When orthorhombic MgZnRhO₄ (space group Imma, #74) is calculated with r²SCAN, the cell volume per atom is 10.7 Å3/atom.